{"compound": "Sn4Ti6Gd", "space_group": "R-3m, no. 166", "method": "r2SCAN meta-GGA", "Gd-5d N(EF) per eV per Gd atom": 0.63, "Gd-4f N(EF) per eV per Gd atom": 0.023, "Ti-3d N(EF) per eV per Ti atom": 0.80, "Sn-5s N(EF) per eV per Sn atom": 0.011, "Sn-5p N(EF) per eV per Sn atom": 0.12}
{"compound": "YEr2Cs3S6", "space_group": "C2/m, no. 12", "method": "r²SCAN+rVV10", "remark": "4f levels left out", "calculated VBM–CBM gap [eV]": 2.42}